Calculated properties

Task: estimate the HSE06 result for a (11-20)-oriented rhombohedral CuGePS surface (R3m) (9.3 Å film).
Answer: theoretical bandgap 0.92 eV

Task: estimate the r²SCAN result for a neutral Pt vacancy in Mg3Pt2PdGa3 (P31m) (27-atom cell).
Answer: average DOS within approximately ±0.4 eV of the Fermi level 0.317 states/eV per atom

Q: What does LDA give for Zr4TiC5 (I4/mmm)?
A: The average DOS within approximately ±0.2 eV of the Fermi level is 0.150 states/eV per atom.

Task: estimate the HSEsol result for a (10-10)-oriented trigonal Pb6Se5Te surface (P-3m1) (7.5 Å film).
Answer: ionisation energy 5.44 eV

Q: What does r²SCAN give for monoclinic ordered Ba0.875Ca0.125Pb2 (Pm)?
A: The Ba–neighbour distance averaged over the 9 closest atoms is 3.743 angstrom and the Ca–neighbour distance averaged over the 9 closest atoms is 3.559 angstrom.

Task: estimate the HSE06 result for a Ge substitutional on Ti (Ge_Ti) in L12 TiRh3 (1 in 8).
Answer: average DOS within approximately ±0.4 eV of the Fermi level 0.564 states/eV per atom

Task: estimate the r²SCAN result for a neutral F interstitial defect (F_i) in trigonal MnPbTeO6 (P312) (27-atom cell, from the pure elements) (remark: not the ground state).
Answer: E_f 0.28 eV

Q: What does r2SCAN+SOC give for an Al substitutional on Ge (Al_Ge) (next to 3 Ir) in hexagonal Mg4IrRhGe2 (magnesium iridium rhodium germanide) (P-6m2) (1 in 8) (remark: doubtful: it includes the strain energy of another functional's geometry)?
A: The substitution energy E_sub is -0.25 eV.

Q: What does LDA give for cubic V6FeIr intermetallic (Pm-3)?
A: The average DOS within approximately ±0.4 eV of the Fermi level is 0.821 states/eV per atom.

Task: estimate the PBEsol+D3(BJ) result for AgSnSiAs3 (P1) (remark: doubtful: it includes the strain energy of another functional's geometry).
Answer: ΔHf 0.08 eV/atom

Task: estimate the r²SCAN result for a neutral native Te interstitial (Te_i) in orthorhombic La3Bi2Te (lanthanum bismuth telluride) (Immm) (30-atom cell, from the pure elements).
Answer: E_f 1.45 eV

Task: estimate the HSE06 result for an Au substitutional on Mg (Au_Mg) (4-fold site) in tetragonal dimagnesium titanate (P4_122) (1 in 8).
Answer: theoretical widest gap in the density of states around EF 2.170 eV, theoretical gap between the highest occupied and lowest unoccupied levels 1.365 eV, total magnetic moment per cell 1 μB and highest spin moment of any atom 0.536 μB

Task: estimate the HSE06 result for the (110) surface of monoclinic Fe2Ni5 intermetallic (C2/c) (8.0 Å film).
Answer: magnetic moment per atom 1.53 μB/atom

Task: estimate the r²SCAN result for a Mo substitutional on W (Mo_W) (3-fold site) in trigonal Nb2WAlC2 (niobium tungsten aluminum carbide) (P3m1) (1 in 8).
Answer: a 3.083 angstrom, unit-cell edge length c 19.07 angstrom, average distance from the dopant site to its 3 nearest neighbors 2.139 angstrom and lattice volume change on a per-atom basis 0.019 %

Q: What does HISS give for neutral antisite vanadium on the Pt sublattice (site 1 of 2) in hexagonal VWPt6 intermetallic (P-6m2) (24-atom cell)?
A: The average DOS within approximately ±0.4 eV of the Fermi level is 0.391 states/eV per atom.

Task: estimate the SCAN+rVV10 result for a vanadium substitutional on Mo (next to 6 Mo and 2 Nb) in orthorhombic NbW3Mo8 intermetallic (Cmmm) (12.5% V).
Answer: average DOS within approximately ±0.4 eV of the Fermi level 0.504 states/eV per atom

Q: What does PET-OMat-S (machine-learned potential) give for Fe substituting for Cr (14-fold site) in V4MoCr3 (Pmmm) (1 in 12)?
A: The substitution energy E_sub is -0.43 eV.

Q: What does HSE06 give for LuTaO4 (C2/m)?
A: The a is 13.33 angstrom, the b lattice parameter is 3.948 angstrom, the unit-cell edge length c is 7.034 angstrom, the calculated density is 7.867 g cm⁻³, the mean nearest-neighbour distance is 1.957 angstrom and the interaxial angle β in the conventional cell is 106.7 °.
Experimentally, LuTaO4 (phase not stated) has a density of 9.75 g/cm³.

Task: estimate the PET-MAD-S 1.6 (machine-learned potential) result for the (10-10) surface of hexagonal NbCu2 intermetallic (P6/mmm) (11.0 Å film).
Answer: specific surface energy 2.31 J/m^2

Q: What does r²SCAN give for triclinic ordered TiCuAl5.5Ga0.5 (P1) (far pair)?
A: The average DOS within approximately ±0.4 eV of the Fermi level is 0.316 states/eV per atom.

Q: What does PBEsol give for CaRuBN (P4/nmm) (remark: without LO-TO splitting)?
A: The ω_max(Γ) is 1303 1/cm.

Task: estimate the r²SCAN result for cubic Fr2LaAgBr6 (francium lanthanum silver bromide) (Fm-3m).
Answer: a 11.55 angstrom

Q: What does LDA give for an As substitutional on S (As_S) (site 1 of 4) in monoclinic CsCrP2S7 (C2) (1 in 28) (remark: doubtful: it includes the strain energy of another functional's geometry)?
A: The substitution energy E_sub is 1.84 eV.

Task: estimate the MACE-MPA-0+D3(BJ) (machine-learned potential) result for monoclinic Ga2SSeTe (Cc).
Answer: compression modulus 36 GPa